Computed values

r2SCAN+rVV10 run on Y4PtSe3 (space group I4/mmm), (100) surface finished: surface energy = 0.86 J/m2
r2SCAN+rVV10 run on Y3InSe6 (space group Cmc21) finished: density = 5.35 g/cm³, energy above competing phases = 16 meV/atom, cohesive energy = 4.99 eV/atom